DFT results

N dangling bond (backed by three Al) near the interface of Al$_2$O$_3$ on Al$_{0.25}$Ga$_{0.75}$N(0001), 1.1 Å into the Al0.25Ga0.75N from interface 2, the N face, (000-1), of Al0.25Ga0.75N against Al2O3, total charge 0, reaction: N• + H2 → N-H + H; r2SCAN meta-GGA (remark: one path at one site in one model; the H2 is bound to the site; the released atom ends up bonded, not free; a doubtful saddle; no saddle lies above both ends; not checked against measurements); E$_{TS}$ relative to neutral DB + H$_2$(g): 0.51 eV
a Si dangling bond (backed by three Si) near the interface of HfSiO4 on Si(001), 0.5 Å into the Si from interface 2, the lower (001) face of Si against HfSiO4, total charge 0, reaction: Si• + H2 → Si-H + H; HISS (remark: one path at one site in one model; the released atom ends up bonded, not free; an end point may not be fully relaxed; more than one step, with one saddle converged; the same calculation in HSE06 missed its lab check); E$_{TS}$ relative to neutral DB + H$_2$(g): 1.18 eV
dangling bond on an N atom bonded to three Ga, near Si$_3$N$_4$/polar-GaN interfaces, 0.8 Å into the GaN from interface 2, the N face, (000-1), of GaN against Si3N4, total charge 0, reaction: N• + H2 → N-H + H; HISS (remark: one path at one site in one model; the released atom ends up bonded, not free; not checked against measurements); E$_{TS}$ relative to neutral DB + H$_2$(g): 0.45 eV; reaction energy from isolated reactants to isolated products: -0.36 eV
•N=Si2 center near the interface of Si$_3$N$_4$ on Si(001), 0.4 Å into the Si from interface 1, total charge 0, reaction: N• + H2 → N-H + H; HSE06 hybrid DFT (remark: one path at one site in one model; the released atom ends up bonded, not free; not checked against measurements); E$_{TS}$ relative to neutral DB + H$_2$(g): 0.98 eV; reaction energy from isolated reactants to isolated products: 0.44 eV
dangling bond on an N atom bonded to three Ga, near SiO$_2$/polar-GaN interfaces, 1.0 Å into the GaN from interface 2, the N face, (000-1), of GaN against SiO2, total charge 0, reaction: N• + H2 → N-H + H; HISS (remark: one path at one site in one model; not checked against measurements); E$_{TS}$ relative to neutral DB + H$_2$(g): 1.30 eV; reaction energy from isolated reactants to isolated products: -0.20 eV
a Ge dangling bond (backed by two Ge and one Si) near the interface of SiO2 on relaxed Si0.25Ge0.75(001), 0.5 Å into the Si0.25Ge0.75 from interface 2, total charge 0, reaction: Ge• + H2 → Ge-H + H; RPBE (remark: one path at one site in one model; the released atom ends up bonded, not free; the same calculation in HSE06 missed its lab check); E$_{TS}$ relative to neutral DB + H$_2$(g): 1.16 eV; relative energy of the final state (zero: separated neutral dangling bond and H$_2$ gas molecule): 0.41 eV; reaction energy from isolated reactants to isolated products: 1.52 eV
Ge dangling bond with three Ge back-bonds in the near-interface region of Ge(001) covered by GeO$_2$, 1.5 Å into the Ge from interface 2, total charge 0, reaction: Ge• + H2 → Ge-H + H; LC-ωPBE (remark: one path at one site in one model; the released atom ends up bonded, not free; more than one step, with one saddle converged; not checked against measurements); E$_{TS}$ relative to neutral DB + H$_2$(g): 1.89 eV
Ge2Si≡Si• center near the interface of HfO$_2$/SiO$_2$ with Si$_{0.75}$Ge$_{0.25}$(001) coherently strained to Si, 0.6 Å into the Si0.75Ge0.25 from interface 4, the lower (001) face of Si0.75Ge0.25 against SiO2, total charge 0, reaction: Si• + H2 → Si-H + H; LC-ωPBE (remark: one path at one site in one model; the released atom ends up bonded, not free; an end point may not be fully relaxed; more than one step, with one saddle converged; the same calculation in HSE06 missed its lab check); E$_{TS}$ relative to neutral DB + H$_2$(g): 1.33 eV